DFT results

Task: estimate the HISS result for an H at an O vacancy site in amorphous In Y oxide with In and Y in the atomic ratio 5:1 (over 6 sampled electron-trap-capable sites, EC − EF = 0 eV) (remark: a learned potential made the glass; not checked against measurements).
Answer: share of sites whose stable charge is +1 100 %

Task: estimate the r2SCAN result for interstitial hydrogen in amorphous indium magnesium oxide (In:Mg = 5:1) (over 18 sampled electron-trap-capable sites, EC − EF = 0 eV) (remark: a learned potential made the glass; not checked against measurements).
Answer: share of sites whose stable charge is +1 100 %